Relaxed structures from a DFT study of an O vacancy near the interface of monoclinic HfO2(001) on amorphous SiO2

They can include metastable forms and reference structures, such as a clean host or a free molecule. Learned potentials proposed many of the starting structures, and made any amorphous part.

A reaction's end (ClHHf50O177Si39), relaxed in r2SCAN:
268
Lattice="11.4649 0 0 0.1224 11.5557 0 0 0 26.6217" pbc="T T T"
O 10.464 1.822 0.108
O 0.467 4.077 0.064
O 2.862 8.639 0.092
O 7.902 8.833 0.099
O 3.42 11.323 0.081
O 1.141 6.73 0.189
O 6.15 4.163 0.303
O 2.754 2.3 0.509
O 9.588 5.32 0.495
O 0.569 9.308 0.508
O 7.432 0.242 0.634
Hf 5.653 11.408 0.7
O 5.435 7.006 0.76
Hf 3.525 6.781 0.96
Hf 9.973 9.017 0.965
Hf 0.756 2.234 1.222
Hf 7.751 4.487 1.252
Hf 9.104 0.78 1.405
Hf 4.718 3.195 1.385
Hf 2.391 10.1 1.545
Hf 0.109 5.588 1.576
O 3.599 4.895 1.747
Hf 6.808 7.982 1.675
O 1.173 0.313 1.77
O 8.298 2.681 1.813
O 5.84 9.721 1.884
O 10.608 7.353 1.989
O 5.465 1.45 2.364
O 10.119 10.686 2.396
O 0.903 3.775 2.543
O 7.734 6.164 2.469
O 3.281 8.358 2.566
O 10.803 1.748 2.744
O 8.599 8.67 2.716
O 6.283 4.019 2.827
O 1.668 6.277 2.801
O 3.855 10.974 2.761
O 3.539 2.857 3.232
O 10.309 5.114 3.219
O 8.136 0.559 3.293
O 1.242 9.74 3.271
O 5.88 7.582 3.5
Hf 0.208 0.005 3.655
Hf 7.139 2.296 3.691
Hf 2.611 4.621 3.692
Hf 9.484 6.974 3.708
Hf 4.832 9.354 3.744
Hf 3.97 1.056 4.027
Hf 1.769 7.934 4.125
Hf 8.664 10.3 4.097
Hf 10.857 3.355 4.155
Hf 6.314 5.689 4.175
O 1.934 0.789 4.405
O 8.853 3.042 4.503
O 4.316 5.394 4.47
O 6.651 10.035 4.45
O 11.222 7.562 4.551
O 5.864 1.314 5.034
O 10.549 10.551 5.044
O 1.312 3.636 5.102
O 8.222 5.929 5.117
O 3.648 8.248 5.157
O 11.15 1.471 5.339
O 4.369 10.729 5.339
O 6.601 3.781 5.388
O 2.059 6.08 5.403
O 8.947 8.389 5.368
O 3.598 2.044 5.909
O 1.364 8.972 5.917
O 8.283 11.295 5.931
O 10.5 4.384 5.959
O 5.958 6.589 6.056
Hf 1.594 1.738 6.288
Hf 8.482 4.055 6.348
Hf 10.852 8.621 6.339
Hf 6.28 10.964 6.293
Hf 3.926 6.358 6.372
Hf 9.909 0.414 6.711
Hf 5.322 2.747 6.718
Hf 3.111 9.654 6.74
Hf 0.779 5.061 6.786
Hf 7.706 7.345 6.788
O 2.146 11.448 7.04
O 8.976 2.235 7.125
O 4.371 4.532 7.134
O 6.719 9.123 7.092
O 11.318 6.852 7.22
O 10.89 10.275 7.643
O 6.22 1.049 7.653
O 1.668 3.351 7.718
O 8.588 5.652 7.77
O 4.014 7.956 7.764
O 4.788 10.524 7.924
O 0.11 1.29 7.955
O 7.028 3.629 7.995
O 2.452 5.921 8.027
O 9.359 8.194 8.029
O 8.838 0.084 8.522
O 2.019 9.303 8.503
O 4.297 2.436 8.555
O 11.171 4.708 8.625
O 6.682 7.036 8.686
Hf 7.926 1.877 8.905
Hf 5.68 8.81 8.935
Hf 1.107 11.119 8.884
Hf 3.337 4.214 8.972
Hf 10.244 6.516 9.066
Hf 4.715 0.595 9.289
Hf 0.18 2.893 9.381
Hf 7.127 5.207 9.435
Hf 2.511 7.556 9.446
Hf 9.399 9.833 9.355
O 2.72 0.257 9.681
O 7.409 9.534 9.722
O 9.654 2.446 9.864
O 5.12 4.898 9.854
O 0.542 7.116 9.897
O 6.606 0.843 10.243
O 11.279 10.13 10.202
O 2.054 3.169 10.32
O 8.989 5.38 10.401
O 4.449 7.734 10.39
O 7.352 3.297 10.536
O 5.15 10.231 10.495
O 0.482 0.997 10.56
O 2.851 5.602 10.612
O 9.702 7.923 10.728
O 4.34 1.595 11.098
O 2.126 8.851 11.092
O 8.99 10.953 11.136
O 11.278 3.867 11.26
O 6.745 6.127 11.537
Hf 2.336 1.217 11.559
Hf 9.24 3.634 11.594
Hf 4.74 5.925 11.616
Hf 7.076 10.461 11.593
Hf 0.137 8.257 11.693
Hf 6.151 2.201 11.793
Hf 10.774 11.534 11.839
Hf 3.867 9.47 11.889
Hf 1.595 4.583 12.023
Hf 8.447 7.047 12.4
O 7.546 8.768 12.388
O 3.029 11.137 12.367
O 5.04 3.858 12.474
O 1.492 6.867 12.521
O 11.023 9.832 12.71
O 7.23 0.675 12.848
O 9.665 1.656 12.783
O 2.588 2.899 12.898
O 7.636 3.076 13.049
O 4.015 7.735 13.012
O 5.452 10.516 13.046
O 9.39 4.939 13.105
O 0.724 0.66 13.164
O 3.318 5.402 13.24
O 10.535 7.072 13.15
Si 8.273 1.698 13.63
Si 4.053 3.146 13.584
O 0.522 4.776 13.644
Si 2.724 6.885 13.565
O 4.797 1.614 13.672
Si 10.641 5.591 13.928
Si 5.04 0.027 14.229
O 1.604 9.797 14.269
O 8.2 6.971 14.399
Si 0.862 11.279 14.475
O 2.252 7.355 15.041
O 10.81 11.049 15.049
O 4.079 3.716 15.062
O 3.959 11.017 15.108
O 8.228 1.639 15.248
O 6.226 0.105 15.301
O 10.507 5.425 15.534
Si 1.589 8.754 15.53
O 8.947 9.209 15.612
O 1.556 0.359 15.745
Si 8.348 7.697 15.816
O 11.504 8.654 15.968
Si 10.366 9.834 16.035
Si 6.932 1.24 16.188
Si 2.923 11.04 16.331
O 5.943 2.506 16.434
O 6.887 7.745 16.485
Si 4.632 3.451 16.552
O 2.468 9.509 16.673
O 9.279 7.023 17.001
Si 10.461 5.918 17.067
O 4.955 4.882 17.22
O 3.402 2.775 17.342
O 0.461 6.476 17.528
O 10.314 10.424 17.524
O 7.309 0.56 17.591
O 4.62 7.558 17.611
O 3.394 0.17 17.655
Si 6.096 8.248 17.779
O 6.24 9.841 17.843
O 10.14 4.779 18.209
Si 4.414 6.043 18.23
Si 3.029 1.587 18.358
O 2.842 5.826 18.534
O 1.462 1.602 18.722
Si 7.028 10.98 18.683
Cl 7.813 2.877 18.942
Si 1.349 6.339 18.881
Si 10.06 10.584 19.1
H 7.55 4.114 19.232
O 6.649 7.72 19.23
O 8.45 10.56 19.365
O 10.651 0.398 19.58
O 3.987 1.758 19.64
O 1.43 7.764 19.618
Si 10.718 4.433 19.71
O 5.953 11.396 19.815
Si 0.35 1.474 19.901
O 0.631 5.276 19.863
Si 5.961 6.422 19.939
O 10.781 9.363 19.892
O 11.068 2.893 20.01
O 7.211 5.437 20.307
O 1.814 10.185 20.447
Si 0.767 8.939 20.481
Si 4.829 0.801 20.638
O 9.687 4.903 20.874
O 1.169 1.041 21.256
O 5.213 6.752 21.354
O 3.682 0.026 21.523
O 5.84 1.706 21.499
Si 8.237 5.063 21.53
Si 2.2 11.276 21.596
O 5.127 4.151 21.961
O 0.586 8.492 22.034
O 7.681 3.667 22.185
Si 6.203 3.001 22.366
Si 4.925 5.666 22.517
O 8.221 6.288 22.608
O 1.735 10.619 23.03
O 3.458 5.787 23.117
Si 0.757 9.341 23.399
O 5.949 5.857 23.754
O 6.03 2.47 23.895
Si 7.331 6.643 23.937
O 10.775 9.811 23.93
O 7.023 8.19 24.245
O 10.098 0.688 24.323
O 11.164 2.984 24.423
O 1.685 4.613 24.407
O 8.264 10.389 24.485
O 3.506 1.437 24.587
Si 3.182 5.151 24.589
O 1.331 8.407 24.588
O 10.691 5.514 24.741
Si 9.792 10.746 24.789
Si 4.789 2.425 24.907
O 4.14 3.893 24.962
Si 0.28 4.348 25.073
Si 11.053 1.603 25.204
O 8.115 6.043 25.225
Si 7.234 9.423 25.293
O 1.097 1.075 25.658
O 3.42 6.222 25.715
Si 9.643 6.23 25.74
O 5.914 10.226 25.716
Si 2.729 1.095 25.973
O 10.104 7.737 25.982
Si 1.363 8.215 26.186
O 5.202 1.825 26.375
O 9.954 10.752 26.409

A reaction's end (ClHHf50O177Si39), relaxed in r2SCAN:
268
Lattice="11.4649 0 0 0.1224 11.5557 0 0 0 26.6217" pbc="T T T"
O 10.529 1.846 0.092
O 0.592 4.081 0.054
O 2.912 8.653 0.085
O 7.966 8.87 0.137
O 3.483 11.329 0.081
O 1.221 6.729 0.208
O 6.123 4.167 0.287
O 2.806 2.303 0.497
O 0.607 9.303 0.501
O 7.475 0.27 0.602
O 9.686 5.258 0.584
Hf 5.704 11.412 0.67
O 5.492 7.012 0.763
Hf 3.578 6.783 0.94
Hf 10.017 9.019 0.979
Hf 0.806 2.239 1.222
Hf 7.741 4.511 1.216
Hf 9.142 0.805 1.393
Hf 4.723 3.191 1.377
Hf 2.428 10.105 1.546
Hf 0.162 5.585 1.592
O 3.612 4.906 1.744
Hf 6.845 8.004 1.689
O 1.212 0.319 1.769
O 8.311 2.707 1.786
O 5.865 9.742 1.882
O 10.659 7.361 2.005
O 5.48 1.449 2.349
O 10.144 10.701 2.394
O 0.929 3.775 2.547
O 7.767 6.171 2.46
O 3.307 8.357 2.56
O 10.829 1.755 2.734
O 8.638 8.676 2.727
O 6.303 4.035 2.811
O 1.691 6.279 2.834
O 3.863 10.972 2.78
O 3.553 2.861 3.228
O 8.155 0.574 3.272
O 10.367 5.134 3.257
O 1.261 9.743 3.263
O 5.91 7.595 3.502
Hf 0.226 0.01 3.651
Hf 7.155 2.309 3.674
Hf 2.633 4.628 3.704
Hf 9.514 6.977 3.715
Hf 4.848 9.361 3.747
Hf 3.984 1.062 4.026
Hf 1.786 7.943 4.128
Hf 8.681 10.317 4.092
Hf 10.871 3.361 4.158
Hf 6.334 5.696 4.172
O 1.946 0.798 4.405
O 6.666 10.05 4.447
O 8.864 3.05 4.5
O 4.334 5.406 4.468
O 11.241 7.571 4.567
O 5.877 1.33 5.025
O 10.56 10.562 5.042
O 1.321 3.647 5.103
O 8.237 5.938 5.12
O 3.658 8.261 5.153
O 11.16 1.478 5.339
O 4.384 10.737 5.345
O 6.609 3.795 5.381
O 2.074 6.087 5.421
O 8.96 8.398 5.373
O 3.604 2.051 5.903
O 1.372 8.985 5.918
O 8.29 11.313 5.922
O 10.507 4.383 5.971
O 5.968 6.593 6.055
Hf 1.6 1.747 6.288
Hf 10.859 8.631 6.343
Hf 6.29 10.972 6.293
Hf 8.487 4.065 6.35
Hf 3.938 6.365 6.378
Hf 9.912 0.43 6.711
Hf 5.326 2.76 6.713
Hf 3.114 9.665 6.74
Hf 0.781 5.072 6.79
Hf 7.711 7.355 6.788
O 2.141 11.456 7.039
O 8.977 2.248 7.134
O 4.363 4.538 7.132
O 6.715 9.13 7.087
O 11.322 6.866 7.236
O 10.885 10.287 7.644
O 6.216 1.057 7.652
O 1.655 3.361 7.713
O 8.584 5.657 7.78
O 4.007 7.966 7.757
O 4.785 10.531 7.927
O 0.103 1.301 7.957
O 7.019 3.634 7.996
O 2.449 5.926 8.045
O 9.354 8.204 8.028
O 8.83 0.096 8.519
O 4.28 2.439 8.537
O 2.01 9.309 8.506
O 11.158 4.718 8.635
O 6.673 7.045 8.683
Hf 7.914 1.884 8.909
Hf 5.667 8.816 8.935
Hf 1.09 11.123 8.881
Hf 3.317 4.214 8.977
Hf 10.234 6.527 9.069
Hf 4.703 0.607 9.28
Hf 0.158 2.902 9.381
Hf 7.099 5.215 9.441
Hf 2.491 7.563 9.45
Hf 9.382 9.843 9.354
O 2.704 0.266 9.666
O 7.389 9.556 9.71
O 5.089 4.897 9.847
O 9.635 2.447 9.885
O 0.529 7.11 9.925
O 11.26 10.142 10.206
O 6.586 0.852 10.25
O 2.02 3.184 10.307
O 8.965 5.409 10.439
O 4.424 7.743 10.375
O 7.333 3.305 10.544
O 5.132 10.24 10.504
O 0.458 1.003 10.557
O 2.822 5.606 10.644
O 9.692 7.943 10.708
O 4.311 1.624 11.071
O 2.104 8.85 11.107
O 8.959 10.973 11.132
O 11.25 3.87 11.282
Hf 2.311 1.222 11.533
O 6.702 6.115 11.487
Hf 9.212 3.629 11.619
Hf 4.698 5.922 11.623
Hf 7.054 10.467 11.596
Hf 0.11 8.266 11.711
Hf 6.12 2.206 11.795
Hf 10.74 11.55 11.836
Hf 3.85 9.477 11.888
Hf 1.539 4.605 12.053
Hf 8.41 7.018 12.317
O 7.528 8.757 12.337
O 3.006 11.149 12.349
O 4.994 3.861 12.489
O 1.458 6.891 12.577
O 10.977 9.842 12.708
O 9.613 1.659 12.824
O 7.187 0.674 12.885
O 2.522 2.899 12.856
O 4.021 7.709 12.969
O 7.583 3.082 13.063
O 9.374 4.905 13.138
O 5.444 10.509 13.076
O 0.654 0.655 13.175
O 10.461 7.071 13.16
O 3.286 5.398 13.272
O 4.75 1.603 13.61
Si 3.981 3.116 13.553
Si 2.729 6.896 13.575
Si 8.216 1.713 13.669
O 0.484 4.81 13.699
Si 10.587 5.606 13.975
Si 4.993 0.047 14.228
O 7.981 6.869 14.263
O 1.579 9.823 14.257
Si 0.787 11.273 14.483
O 3.879 11.017 15.047
O 3.867 3.541 15.064
O 2.355 7.43 15.051
O 10.756 10.954 15.09
O 8.138 1.686 15.295
O 6.082 0.244 15.393
Si 1.611 8.791 15.52
O 10.421 5.492 15.593
O 8.948 8.973 15.55
O 1.484 0.416 15.723
Si 8.06 7.599 15.674
O 11.53 8.555 15.898
Si 10.331 9.662 15.995
Si 6.817 1.387 16.25
O 6.563 7.94 16.166
Si 2.876 11.129 16.294
O 5.926 2.749 16.453
Si 4.536 3.623 16.521
O 2.389 9.618 16.689
O 4.595 5.216 16.826
O 8.646 6.695 16.918
Si 10.007 5.856 17.121
O 3.462 0.322 17.527
O 3.461 2.981 17.532
O 4.372 7.791 17.501
O 10.214 10.171 17.509
O 2.204 6.242 17.642
Si 5.928 8.244 17.606
O 7.123 0.727 17.698
Si 3.817 6.284 17.791
O 11.121 6.811 17.808
O 6.299 9.779 17.913
O 9.893 4.629 18.233
Si 3.099 1.663 18.373
O 1.529 1.602 18.699
Si 0.972 6.471 18.668
Si 6.995 11.007 18.704
O 6.504 7.343 18.832
Cl 6.325 4.294 19.107
Si 10.046 10.52 19.061
H 4.075 5.928 19.182
O 8.447 10.642 19.349
O 10.731 0.321 19.39
O 0.653 5.14 19.538
Si 10.712 4.33 19.646
O 1.318 7.695 19.648
O 4.03 1.719 19.678
Si 0.378 1.403 19.819
O 11.03 2.781 19.905
Si 6.439 6.182 19.916
O 5.922 11.307 19.874
O 10.737 9.365 19.97
Si 0.73 8.907 20.517
O 1.833 10.108 20.464
Si 4.852 0.767 20.688
O 7.847 6.11 20.655
O 9.944 4.767 21.015
O 5.313 6.462 21.064
O 1.147 0.969 21.203
O 5.933 1.657 21.498
O 3.68 0.017 21.563
Si 2.202 11.233 21.591
Si 8.547 5.12 21.721
O 5.102 4.035 22.021
O 7.705 3.74 22.076
O 0.573 8.462 22.07
Si 6.279 2.978 22.349
Si 5.022 5.603 22.405
O 8.64 6.093 23.028
O 1.739 10.6 23.034
O 3.6 5.872 23.071
Si 0.772 9.321 23.423
O 6.126 5.862 23.566
O 6.132 2.463 23.894
O 10.805 9.804 23.972
Si 7.472 6.557 24.072
O 10.155 0.703 24.326
O 7.17 8.119 24.317
O 11.321 2.977 24.405
O 1.734 4.754 24.355
Si 3.266 5.208 24.526
O 8.307 10.398 24.494
O 3.564 1.447 24.569
O 1.364 8.382 24.596
O 10.691 5.455 24.807
Si 9.833 10.768 24.806
Si 4.853 2.443 24.875
O 4.186 3.908 24.865
Si 0.376 4.364 25.071
Si 11.137 1.607 25.196
Si 7.307 9.408 25.312
O 8.069 5.968 25.49
O 1.163 1.044 25.658
O 3.523 6.24 25.686
O 5.966 10.191 25.708
Si 9.672 6.167 25.835
Si 2.797 1.097 25.96
O 10.114 7.685 26.023
Si 1.416 8.212 26.195
O 5.238 1.836 26.351
O 9.998 10.772 26.423

A reaction's end (ClHHf50O177Si39), relaxed in r2SCAN:
268
Lattice="11.4649 0 0 0.1224 11.5557 0 0 0 26.6217" pbc="T T T"
O 10.489 1.834 0.109
O 0.473 4.09 0.087
O 2.877 8.659 0.101
O 7.919 8.833 0.091
O 3.449 11.335 0.099
O 1.183 6.735 0.204
O 6.165 4.176 0.311
O 2.768 2.311 0.52
O 9.581 5.333 0.491
O 0.581 9.311 0.517
O 7.451 0.252 0.629
Hf 5.675 11.412 0.689
O 5.449 7.002 0.803
Hf 3.534 6.795 0.983
Hf 9.989 9.023 0.965
Hf 0.771 2.241 1.235
Hf 7.763 4.494 1.265
Hf 9.122 0.789 1.407
Hf 4.732 3.204 1.392
Hf 0.119 5.598 1.587
Hf 2.405 10.11 1.557
O 3.599 4.898 1.746
Hf 6.823 7.999 1.682
O 1.188 0.321 1.781
O 8.31 2.687 1.818
O 5.85 9.735 1.889
O 10.62 7.359 1.995
O 5.474 1.453 2.368
O 10.133 10.694 2.401
O 7.746 6.174 2.481
O 0.912 3.782 2.558
O 3.293 8.363 2.576
O 10.813 1.753 2.75
O 8.614 8.68 2.72
O 6.291 4.025 2.835
O 1.677 6.283 2.811
O 3.858 10.975 2.783
O 3.551 2.864 3.241
O 10.315 5.119 3.222
O 8.145 0.564 3.293
O 1.25 9.744 3.279
O 5.902 7.598 3.515
Hf 0.215 0.009 3.662
Hf 7.146 2.299 3.696
Hf 2.619 4.625 3.7
Hf 9.489 6.981 3.714
Hf 4.843 9.36 3.756
Hf 3.979 1.061 4.035
Hf 1.776 7.94 4.135
Hf 8.673 10.308 4.101
Hf 10.864 3.36 4.163
Hf 6.322 5.698 4.18
O 1.942 0.794 4.413
O 8.859 3.045 4.509
O 4.323 5.407 4.469
O 6.66 10.046 4.457
O 11.23 7.565 4.559
O 5.872 1.319 5.042
O 1.319 3.64 5.111
O 8.229 5.934 5.124
O 10.556 10.555 5.052
O 3.655 8.254 5.165
O 11.156 1.475 5.346
O 6.606 3.785 5.394
O 2.065 6.084 5.411
O 8.953 8.394 5.373
O 4.38 10.732 5.354
O 3.604 2.045 5.917
O 1.37 8.975 5.926
O 8.29 11.301 5.935
O 10.505 4.388 5.965
O 5.963 6.589 6.065
Hf 1.6 1.739 6.295
Hf 10.857 8.623 6.345
Hf 6.289 10.966 6.304
Hf 8.486 4.057 6.353
Hf 3.932 6.361 6.379
Hf 9.916 0.417 6.719
Hf 5.329 2.749 6.724
Hf 3.117 9.657 6.75
Hf 0.785 5.064 6.792
Hf 7.71 7.348 6.793
O 8.98 2.237 7.133
O 4.37 4.531 7.134
O 6.722 9.125 7.1
O 2.152 11.451 7.05
O 11.322 6.855 7.228
O 6.225 1.049 7.664
O 1.67 3.351 7.724
O 10.895 10.276 7.651
O 8.589 5.653 7.774
O 4.016 7.958 7.771
O 4.792 10.523 7.94
O 0.114 1.29 7.961
O 7.029 3.627 8
O 2.455 5.923 8.034
O 9.361 8.196 8.032
O 8.839 0.082 8.527
O 2.02 9.304 8.511
O 4.299 2.434 8.561
O 11.175 4.708 8.631
O 6.686 7.038 8.69
Hf 7.924 1.873 8.909
Hf 5.682 8.81 8.948
Hf 1.108 11.118 8.892
Hf 3.337 4.212 8.974
Hf 10.246 6.516 9.07
Hf 4.717 0.596 9.301
Hf 0.182 2.892 9.384
Hf 7.124 5.207 9.437
Hf 9.397 9.831 9.363
Hf 2.511 7.559 9.454
O 2.723 0.252 9.693
O 7.407 9.539 9.729
O 5.114 4.898 9.849
O 9.656 2.436 9.867
O 0.543 7.116 9.909
O 11.277 10.13 10.211
O 6.608 0.838 10.258
O 2.056 3.167 10.324
O 8.988 5.377 10.401
O 4.448 7.732 10.394
O 7.35 3.29 10.542
O 5.152 10.23 10.518
O 0.483 0.996 10.565
O 2.846 5.602 10.618
O 9.703 7.924 10.725
O 4.341 1.592 11.108
O 2.13 8.855 11.103
O 8.986 10.954 11.145
O 11.277 3.857 11.263
O 6.738 6.115 11.516
Hf 2.336 1.214 11.566
Hf 9.236 3.617 11.592
Hf 4.733 5.923 11.614
Hf 7.076 10.458 11.612
Hf 0.133 8.261 11.702
Hf 6.153 2.193 11.806
Hf 10.77 11.537 11.843
Hf 3.868 9.474 11.909
Hf 1.593 4.58 12.025
Hf 8.433 7.026 12.377
O 7.537 8.753 12.38
O 3.035 11.143 12.386
O 5.037 3.853 12.467
O 1.486 6.877 12.539
O 11.018 9.835 12.719
O 9.66 1.654 12.803
O 7.23 0.668 12.884
O 2.583 2.897 12.902
O 4.022 7.726 13.012
O 7.632 3.072 13.062
O 9.385 4.936 13.074
O 5.468 10.521 13.084
O 0.713 0.652 13.169
O 3.312 5.398 13.236
O 10.513 7.073 13.156
Si 4.051 3.143 13.58
O 0.517 4.782 13.643
Si 2.729 6.883 13.57
O 4.792 1.613 13.683
Si 8.27 1.701 13.657
Si 10.625 5.583 13.911
Si 5.047 0.036 14.264
O 1.608 9.79 14.266
O 8.113 6.899 14.358
Si 0.856 11.267 14.476
O 4.088 3.725 15.05
O 2.282 7.354 15.053
O 3.963 10.988 15.119
O 10.814 11.023 15.077
O 8.226 1.655 15.28
O 6.189 0.182 15.385
O 10.437 5.375 15.502
Si 1.591 8.745 15.525
O 8.948 9.138 15.456
O 1.558 0.367 15.729
Si 8.286 7.668 15.75
O 11.5 8.601 15.923
Si 10.338 9.753 15.976
Si 6.927 1.319 16.245
Si 2.913 11.041 16.329
O 6.838 7.807 16.43
O 6.001 2.635 16.481
Si 4.64 3.519 16.546
O 2.43 9.52 16.683
O 9.202 6.995 16.948
Si 10.369 5.874 17.028
O 4.909 4.977 17.165
O 3.425 2.809 17.329
O 0.368 6.435 17.487
O 10.17 10.231 17.491
O 3.383 0.191 17.641
O 4.595 7.638 17.619
O 7.259 0.713 17.704
Si 6.095 8.289 17.762
O 6.276 9.884 17.835
O 10.03 4.716 18.146
Si 4.37 6.112 18.205
Si 3.032 1.619 18.333
O 2.791 5.875 18.472
O 1.464 1.652 18.689
Si 7.006 11.033 18.712
Si 1.272 6.295 18.824
Si 10.009 10.525 19.056
O 6.666 7.695 19.18
O 10.652 0.351 19.363
O 8.418 10.594 19.391
O 4.001 1.768 19.604
Si 10.647 4.369 19.632
O 1.301 7.686 19.62
Si 0.296 1.434 19.796
O 0.58 5.176 19.758
O 5.912 11.376 19.85
O 10.928 2.808 19.902
Si 5.961 6.396 19.888
O 10.725 9.359 19.927
O 7.152 5.346 20.224
O 1.811 10.074 20.431
Si 0.704 8.883 20.491
Si 4.779 0.803 20.636
O 9.649 4.861 20.806
O 1.032 0.906 21.162
O 5.239 6.76 21.322
Si 8.185 5.016 21.434
O 3.604 0.036 21.484
O 5.786 1.711 21.498
Si 2.139 11.215 21.546
Cl 2.108 3.368 21.779
O 5.158 4.188 21.985
H 2.382 4.6 22.03
O 7.682 3.607 22.114
O 0.536 8.45 22.051
Si 6.193 2.997 22.359
Si 4.961 5.707 22.513
O 8.178 6.244 22.526
O 1.702 10.591 23.001
O 3.483 5.819 23.119
Si 0.733 9.319 23.403
O 5.945 5.925 23.771
O 6.037 2.481 23.894
Si 7.365 6.66 23.885
O 10.762 9.803 23.946
O 7.102 8.218 24.198
O 10.138 0.702 24.325
O 11.253 2.991 24.432
O 1.714 4.734 24.485
O 8.27 10.442 24.502
O 3.522 1.45 24.601
Si 3.233 5.204 24.62
O 1.333 8.405 24.596
O 10.702 5.508 24.746
Si 9.805 10.77 24.798
Si 4.801 2.443 24.912
O 4.156 3.916 24.973
Si 0.311 4.37 25.096
Si 11.095 1.611 25.21
O 8.147 6.057 25.169
Si 7.26 9.431 25.28
O 1.123 1.058 25.677
Si 9.653 6.236 25.733
O 3.507 6.289 25.717
O 5.929 10.213 25.714
Si 2.753 1.103 25.987
O 10.13 7.736 25.989
Si 1.382 8.222 26.195
O 5.219 1.842 26.38
O 9.972 10.767 26.418
